DFT results

Within SOGGA, a neutral Zn vacancy (VZn) (site 2 of 3) in Cd₅Zn₃S₈ (P3m1, No. 156) (48-atom cell, from the pure elements) (remark: doubtful: it includes the strain energy of another functional's geometry) is found to have a ΔEf of 4.13 eV. Within rev-vdW-DF2, a Zn atom occupying a Cu lattice site (ZnCu) in SrAuCuSi₂ (I4̄m2, No. 119) (1 in 5) is found to have an average DOS within approximately ±0.4 eV of the Fermi level of 0.306 states/eV per atom. Sc₄PdCu₂Ga (R3̄m, No. 166) was studied in GGA-PBEsol, where its average DOS within approximately ±0.4 eV of the Fermi level equals 0.734 states/eV per atom. Sc3HfC2S2 (P3m1) was studied in HSEsol, where its average DOS within approximately ±0.4 eV of the Fermi level equals 0.217 states/eV per atom. The (0 1 0) surface plane of Ga₂MnWO₈ (Cmmm, No. 65) (10.0 Å film) was studied in r2SCAN+rVV10, where its electron affinity χ equals 6.37 eV. Ti2CAs (P63/mmc) was studied in r²SCAN, where its unit cell dimension a equals 3.203 Å and its c-axis lattice parameter equals 11.94 Å. The (112̄0) surface plane of CoPt₃ (R3̄m, No. 166) (6.8 Å film) was studied in optB88-vdW, where its magnetization M equals 0.72 μB/atom. Neutral H at an interstitial site (Hᵢ) in Ca₂RhPt₃ (R3̄m, No. 166) (24-atom cell) was studied in r²SCAN, where its largest displacement of a host atom equals 0.099 Å. A neutral W antisite on the Ti site (WTi) in TiWB₂ (Amm2, No. 38) (28-atom cell, from the pure elements) was studied in optB86b-vdW (remark: doubtful: it includes the strain energy of another functional's geometry), where its ΔEf equals 1.38 eV. Within GW (G₀W₀@r2SCAN), Sc₇AlN₈ (P2/m, No. 10) is found to have a calculated maximum bandgap in the neighbourhood of the Fermi energy of 0.987 eV and a calculated E_gap (HOMO-LUMO) of 0.987 eV. Within r²SCAN, Ca substituting for La (14-fold site) in La5AgPb3 (P63/mcm) (1 in 20) is found to have an energy of substitution of -0.03 eV. A Li atom occupying a Cu lattice site (LiCu) in a sheet of CuGeO₃ (1 in 6) was studied in GGA-PBEsol, where its net μ_spin per cell equals 4 μ_B and its maximum spin magnetic moment on a single atom equals 0.570 μ_B. A neutral Ga vacancy (VGa) (next to 2 N) in Ga₂NAs (Cm, No. 8) (32-atom cell) was studied in GGA-PBEsol, where its average DOS within approximately ±0.4 eV of the Fermi level equals 0.144 states/eV per atom. Within r²SCAN, a neutral N interstitial in TiMoSi (Pnma) (24-atom cell) is found to have a largest displacement of a host atom of 0.511 Å. Within SCAN+rVV10, the (1 1 0) surface plane of Sc₂Au₃Ag (P4mm, No. 99) (12.4 Å film) is found to have an average DOS within approximately ±0.2 eV of the Fermi level of 0.530 states/eV per atom. VW2Si6 (C222) was studied in GGA-PBEsol, where its wavenumber of the lowest-lying optical phonon at the Brillouin zone centre (negative if imaginary) equals 151.1 1/cm.